Compound  Symmetry  Functional  Result
Y5SnSi2  I4/mcm  r2SCAN  magnetic moment 0.00 μB/atom
Cs2UCl6  P-3m1  r2SCAN+U  electron effective mass 14.00 m_e
Hf<sub>4</sub>MgRu<sub>5</sub>  P4/mmm  r2SCAN  states at the Fermi level per eV per atom of its element (Hf 5d) 0.25; states at the Fermi level per eV per atom of its element (Ru 4d) 0.33
C<sub>8</sub>H<sub>13</sub>CuN<sub>5</sub>O<sub>7</sub>  P-1  r2SCAN+rVV10  field gradient Vzz (Cu) -14.8 ×10²¹ V/m²; field gradient's asymmetry (Cu) 0.12; quadrupole coupling size (Cu) 78.7 MHz; highest NQR line (Cu) 39.5 MHz
CEu<sub>2</sub>GeIr<sub>2</sub>  Immm  HSE06  computed band gap 0.00 eV
YCo2Zn5  Immm  r2SCAN  resistivity times mean free path along worst axis 22.3 ×10⁻¹⁶ Ω m²
Bi<sub>2</sub>NiO<sub>8</sub>U  Cmmm  r2SCAN+U  electrons per atom (filled shells, U 6d) 1.7; band centre from the Fermi level (filled shells, U 6d) -4.66 eV; electrons per atom (filled shells, U 5f) 2.4; band centre from the Fermi level (filled shells, U 5f) -3.08 eV; electrons per atom (filled shells, O 2p) 4.8; band centre from the Fermi level (filled shells, O 2p) -3.51 eV
K<sub>4</sub>O<sub>8</sub>ScY<sub>3</sub>  R-3m  r2SCAN  distance to the next valence band 0.00 eV